r²SCAN run on trigonal Mg3Cu8Ag [P3m1, No. 156] finished: Cu–Cu nearest-neighbor distance = 2.42 Å, minimum magnesium–copper bond distance d_min = 2.80 Å, minimum copper–silver bond distance d_min = 2.83 Å
r²SCAN run on monoclinic Mg2PdSn2 [C2/m, No. 12] finished: palladium electric field gradient (Vzz) = -4.19 ×10²¹ V/m², electric field gradient asymmetry η at the palladium nucleus = 0.05, Pd quadrupolar coupling constant CQ (absolute value) = 66.9 MHz, highest pure quadrupole resonance frequency of palladium = 20.1 MHz